First-principles data

| Crystal | Space group | Case | Functional | Remark | Result |
|---|---|---|---|---|---|
| cristobalite-type GeO2 | P4_12_12 | point defect Co_Ge, 1 out of 8 | r2SCAN | - | length of lattice vector a 5.027 angstrom; cell parameter along the c axis 7.097 angstrom; mean dopant–neighbour distance over the 4 closest atoms 1.779 angstrom |
| AlLa6Sb2 | - | (10-10)-oriented film, thickness t ≈ 7 Å (ordered-cell indices) | PBEsol | - | length of lattice vector a 4.457 angstrom; unit cell dimension b 8.487 angstrom; mean nearest-neighbour distance 3.142 angstrom; out-of-plane distance between the outermost atoms 5.745 angstrom |
| ordered Rb0.5K0.5IO3 | Pm | - | HSE06 | - | length of lattice vector a 4.518 angstrom; unit cell dimension b 6.377 angstrom; cell parameter along the c axis 6.490 angstrom |
| Sn2Ni4Ca | I4/mcm | point defect Pt_Ni, 1 out of 16 | r2SCAN | - | length of lattice vector a 7.673 angstrom; cell parameter along the c axis 7.844 angstrom; mean dopant–neighbour distance over the 11 closest atoms 2.765 angstrom; change in average atomic volume 1.522 % |
| Ni4AgIn | F-43m | - | r2SCAN | not the ground state; doubtful | length of lattice vector a 6.785 angstrom |
| Sc10Ge3Te3 | P-62m | point defect Bi_Sc (next to 3 Ge, 10 Sc and 2 Te), 1 out of 20 | r2SCAN | - | length of lattice vector a 8.281 angstrom; cell parameter along the c axis 5.847 angstrom; mean dopant–neighbour distance over the 15 closest atoms 3.502 angstrom; change in average atomic volume 1.974 % |
| vesignieite BaH2Cu3V2O10 | C2/m | point defect S_O (site 1 of 4), 1 out of 20 | r2SCAN | not the ground state | length of lattice vector a 10.50 angstrom; unit cell dimension b 5.936 angstrom; cell parameter along the c axis 8.365 angstrom; average distance from the dopant site to its nearest neighbor 1.898 angstrom; change in average atomic volume 5.660 % |
| Cu3ScY2 | P4/mmm | - | r2SCAN | - | length of lattice vector a 3.393 angstrom; cell parameter along the c axis 10.14 angstrom; D_calc 5.880 g/cc; mean nearest-neighbour distance 2.890 angstrom; minimum atomic pair distance r_min 2.801 angstrom |
| AlAuTi | F-43m | - | HSE06 | - | length of lattice vector a 6.054 angstrom; D_calc 8.137 g/cc; mean nearest-neighbour distance 2.621 angstrom; average bond length from Al to its 4 closest atoms 2.621 angstrom |
| AgPt6Hf | P4/mmm | - | r2SCAN | - | length of lattice vector a 3.987 angstrom; cell parameter along the c axis 7.981 angstrom |
| Zn4Mg6Ba | P-6m2 | point defect Sn_Zn (8-fold site), 1 out of 12 | r2SCAN | - | length of lattice vector a 7.837 angstrom; cell parameter along the c axis 4.560 angstrom; mean dopant–neighbour distance over the 8 closest atoms 2.953 angstrom; change in average atomic volume 1.383 % |
| MnSnSb2O8 | Cmmm | - | r2SCAN | not the ground state | length of lattice vector a 6.580 angstrom; unit cell dimension b 6.854 angstrom; cell parameter along the c axis 6.319 angstrom |
| Cu2Ni3 | R-3m | - | PBEsol | - | length of lattice vector a 2.471 angstrom; cell parameter along the c axis 30.39 angstrom; D_calc 9.399 g/cc; mean nearest-neighbour distance 2.453 angstrom; minimum atomic pair distance r_min 2.442 angstrom |
| ZrSn3S5Se3 | P3m1 | N substituting for S (site 3 of 5), 1 in 15 | r²SCAN+D3(BJ) | - | length of lattice vector a 3.715 angstrom; cell parameter along the c axis 23.75 angstrom; mean dopant–neighbour distance over the 3 closest atoms 2.066 angstrom; change in average atomic volume -2.361 % |
| NbTi3ZrN5 | R3m | - | r2SCAN | - | length of lattice vector a 3.065 angstrom; cell parameter along the c axis 37.77 angstrom |
| ordered Ta0.75Nb0.25Co2 | P3m1 | point defect Fe_Co (site 3 of 4), 1 out of 24 | PBEsol | - | length of lattice vector a 4.706 angstrom; cell parameter along the c axis 7.651 angstrom; mean dopant–neighbour distance over the 6 closest atoms 2.335 angstrom; change in average atomic volume 0.126 % |
| Ga5NPAs3 | Imm2 | point defect S_N, 1 out of 5 | r2SCAN | - | length of lattice vector a 3.865 angstrom; unit cell dimension b 3.866 angstrom; cell parameter along the c axis 26.84 angstrom; mean dopant–neighbour distance over the 4 closest atoms 2.553 angstrom; change in average atomic volume 2.593 % |
| Ti3TaRu2 | P4/mmm | - | r2SCAN | - | length of lattice vector a 3.070 angstrom; cell parameter along the c axis 9.804 angstrom |
| Mo2Zn3O9 | P2_1/m | point defect S_O (site 5 of 7), 1 out of 36 | HSE06 | - | length of lattice vector a 7.858 angstrom; unit cell dimension b 7.124 angstrom; cell parameter along the c axis 8.524 angstrom; mean dopant–neighbour distance over the 2 closest atoms 2.262 angstrom; change in average atomic volume 0.912 % |
| ordered Mg0.125Cd0.75Zn0.125Se | P-42m | point defect Te_Se (next to 3 Cd and 1 Mg), 1 out of 16 | r2SCAN | - | length of lattice vector a 6.080 angstrom; cell parameter along the c axis 12.14 angstrom; mean dopant–neighbour distance over the 4 closest atoms 2.781 angstrom; change in average atomic volume 1.364 % |
| Ta4C5 | I4/m | - | r2SCAN | - | length of lattice vector a 7.053 angstrom; cell parameter along the c axis 4.375 angstrom; D_calc 11.96 g/cc; mean nearest-neighbour distance 2.154 angstrom; average bond length from Ta to its 6 closest atoms 2.205 angstrom |
| TaSn3SSe7 | P3m1 | Nb substituting for Ta, 1 in 4 | r²SCAN+D3(BJ) | - | length of lattice vector a 3.725 angstrom; cell parameter along the c axis 24.75 angstrom; mean dopant–neighbour distance over the 6 closest atoms 2.656 angstrom; change in average atomic volume 0.009 % |
| TiCu6GeSe8 | I-4m2 | P substituting for Se (next to 3 Cu and 1 Ti), 1 in 16 | r2SCAN | - | length of lattice vector a 7.821 angstrom; cell parameter along the c axis 11.03 angstrom; mean dopant–neighbour distance over the 4 closest atoms 2.263 angstrom; change in average atomic volume -0.857 % |
| Ti2GeO6 | C2/c | point defect Fe_Ge, 1 out of 4 | PBEsol | - | length of lattice vector a 11.63 angstrom; unit cell dimension b 12.39 angstrom; cell parameter along the c axis 5.892 angstrom; mean dopant–neighbour distance over the 4 closest atoms 1.747 angstrom; change in average atomic volume 1.738 % |
| ordered Hf0.5Ti0.5As0.5P0.5 | P-6m2 | - | r2SCAN | - | length of lattice vector a 3.639 angstrom; cell parameter along the c axis 12.19 angstrom |
| Sc4CP2 | Pbam | - | r2SCAN | - | length of lattice vector a 6.497 angstrom; unit cell dimension b 10.44 angstrom; cell parameter along the c axis 3.693 angstrom; D_calc 3.364 g/cc; mean nearest-neighbour distance 2.382 angstrom; minimum atomic pair distance r_min 2.207 angstrom |
| Cu4Ag | P4/nmm | - | PBEsol | - | length of lattice vector a 2.697 angstrom; cell parameter along the c axis 17.09 angstrom |
| Ca3Ga2O6 | I4/mmm | N substituting for O (2-fold site), 4.17% N | r2SCAN | - | length of lattice vector a 3.772 angstrom; cell parameter along the c axis 19.05 angstrom; average distance from the dopant site to its nearest neighbor 1.906 angstrom; change in average atomic volume 0.813 % |
| rhombohedral Bi | - | point defect Ge_Bi, 1 out of 32 | r2SCAN | - | length of lattice vector a 4.488 angstrom; cell parameter along the c axis 12.55 angstrom; mean dopant–neighbour distance over the 6 closest atoms 3.205 angstrom; change in average atomic volume -0.855 % |
| Zn2Ag2Au3 | C2/m | point defect Cu_Zn, 1 out of 8 | r2SCAN | - | length of lattice vector a 9.024 angstrom; unit cell dimension b 3.996 angstrom; cell parameter along the c axis 6.485 angstrom; mean dopant–neighbour distance over the 12 closest atoms 2.829 angstrom; change in average atomic volume -0.573 % |
| Ga3Y4Mg | P4/mmm | point defect Cd_Mg, 1 out of 4 | r2SCAN | - | length of lattice vector a 5.101 angstrom; cell parameter along the c axis 7.229 angstrom; mean dopant–neighbour distance over the 8 closest atoms 3.131 angstrom; change in average atomic volume -0.103 % |
| ZnTa2N4 | Fd-3m | C substituting for N, 1 in 32 | r2SCAN | - | length of lattice vector a 8.749 angstrom; mean dopant–neighbour distance over the 4 closest atoms 2.104 angstrom; change in average atomic volume 0.716 % |